DFT results

Crystal; Symmetry; Functional; Result
Ba₂PtSi; P2₁/m; r2SCAN meta-GGA; average imaginary part of the interband relative permittivity (800–2500 nm) 16
K₂SrOsO₅; Immm; r2SCAN meta-GGA; unsigned on-site spin magnetic moment (Os, w/ SOC) 0.68 Bohr magnetons
WMo₄Cr; P4/mmm; r2SCAN meta-GGA; "abs. cross section per particle volume (small sphere in water, 400–700 nm) 9.1 μm²/μm³; abs. cross section per particle volume (small sphere in water, 700–1350 nm) 3.9 μm²/μm³"
K₂GeSe₃; C2/m; r²SCAN+rVV10; "hole effective mass along b 0.64 m0; mh* (5° from c*) 2.9 m0; effective mass of holes at 5° to the a-axis 5.1 m0"